First-principles data

cleavage of a bond to Cl in SiCl3N(C(CH3)(NCH3))(CH3)* forming SiCl2N(C(CH3)(NCH3))(CH3)* and Cl* on CoSi(100) terminated by a mixed Co/Si layer; harmonic transition-state theory on r²SCAN+rVV10//rev-vdW-DF2 (remark: the same calculation in rev-vdW-DF2 missed its lab check on barriers; a lower, chelated state may have been missed; DFT didn't follow the whole path; the slab's lower magnetic state isn't used); log10 of the forward rate constant in s⁻¹ (200 °C) 9.7; log10 of the forward rate constant in s⁻¹ (300 °C) 10.2; log10 of the forward rate constant in s⁻¹ (400 °C) 10.5
hydroxylated monoclinic HfO2(-111), with 2.3 terminal OH, 2.3 bridging OH and 2.3 H2O per nm², reaction O-H* + SiMe3(NMe2) → O-SiMe3* + HNMe2 (first ligand exchange), 1.31 nm² supercell; RPBE//r²SCAN+rVV10 (remark: not checked against measurements); adsorption energy before reaction (negative if bound) 0.49 eV; reaction energy (from the separated reactants to the separated products) -0.19 eV; reaction energy (from the separated reactants to the separated products, at the best site found) -0.23 eV